Within r²SCAN, the (112̄0) 6R-calcium disilicide surface (film 9.7 angstroms in thickness) is found to have an electronic density of states near the Fermi level (within about 0.2 eV) of 0.314 states/eV per atom.